{"formula": "c-Si", "case": "Vac_Si–As_Si complex, charge 0, spin 1/2, about Cs symmetry, nucleus: Si with 4 Si at 2.35 to 2.36 Å, 3.83 Å from the atom with the most spin, mean of 2 alike", "xc": "DD-PBE0 on HSE06 geometries", "remark": "the isotropic part lacks core polarization", "A_iso(²⁹Si) [MHz]": -26.5, "axial spin-dipolar term b of the ²⁹Si A-tensor (A∥ = a_iso + 2b) [MHz]": -4.73}
{"formula": "3C-SiC", "case": "point defect Vac_Si, 3C polytype, charge +1, spin 1/2, about C2v symmetry, nucleus: Si with 4 C at 1.86 to 1.90 Å, 3.72 Å from the atom with the most spin, mean of 4 alike", "xc": "HSE06 hybrid DFT", "remark": "a lower, rearranged state exists; the state is in doubt; may be spin-contaminated; the isotropic part lacks core polarization", "A_iso(²⁹Si) [MHz]": -12.4, "axial spin-dipolar term b of the ²⁹Si A-tensor (A∥ = a_iso + 2b) [MHz]": -0.66}
{"formula": "β-Si3N4", "sg": "#176", "case": "point defect Si_i, charge -1, spin 1/2, about Cs symmetry, nucleus: Si with 4 N at 1.72 to 1.80 Å, 2.84 Å from the atom with the most spin, mean of 2 alike", "xc": "r²SCAN on HSE06 geometries", "remark": "the isotropic part lacks core polarization", "A_iso(²⁹Si) [MHz]": -6.94, "axial spin-dipolar term b of the ²⁹Si A-tensor (A∥ = a_iso + 2b) [MHz]": -0.43}
{"formula": "alpha-quartz SiO2", "sg": "P3221", "case": "interstitial O, charge +1, spin 1/2, about C1 symmetry, nucleus: Si with 4 O at 1.58 to 1.77 Å, 2.65 Å from the atom with the most spin", "xc": "HSE06 hybrid DFT", "remark": "the isotropic part lacks core polarization", "A_iso(²⁹Si) [MHz]": 12.5, "axial spin-dipolar term b of the ²⁹Si A-tensor (A∥ = a_iso + 2b) [MHz]": -0.68}